DFT results

## Ag2Al2STeSe2 in C2
PBEsol results
volume: 24.5 Å³ per atom

## BaMg2Ag2 in I4/mmm, No. 139
PBEsol results
remark: without LO-TO splitting
highest zone-center phonon frequency: 233 cm⁻¹

## BaAuO4 in P-1, No. 2
LDA+U results
mean electron effective mass: 1.26 electron masses

## NiCu2In4 in R-3m, No. 166
MS1 results
remark: doubtful: it includes the strain energy of another functional's geometry
formation energy: -0.01 eV per atom